DFT results

formula & system & method & remark & initial-state Ga 1s core-level binding energy shift relative to the Ga average in the defect-free film [eV] & initial-state Ga 1s core-level binding energy shift relative to the same atom in the defect-free structure [eV] \\
\hline
low-density non-crystalline InGaZnO4 (mass density 4.75 g/cm³) & Ga atom (bonded to 4 O and 1 H; to 4 O without the defect; 2.00 Å from the defect) at interstitial H (charge -1; as H on metal; nearest metals Ga at 1.6 Å, Ga at 2.0 Å, Ga at 2.8 Å, Zn at 3.3 Å and In at 3.4 Å) & DFT-r2SCAN & not checked against measurements; a learned potential made the glass; usually not the lowest form at this charge; without the cell's charged background, about 0.2 eV higher per unit of positive charge; with the core hole its sign may differ & 0.30 & 0.07 \\
amorphous Ga2O3 & Ga atom (bonded to 4 O; 3.89 Å from the defect) at an O vacancy holding one H (charge +1; as H on metal; the missing O was bonded to 3 Ga; nearest metals Ga at 1.9 Å, Ga at 2.2 Å, Ga at 2.3 Å, Ga at 3.3 Å and Ga at 3.7 Å) & DFT-r2SCAN & not checked against measurements; a learned potential made the glass; without the cell's charged background, about 0.2 eV higher per unit of positive charge; with the core hole its sign may differ & -0.04 & 0.06 \\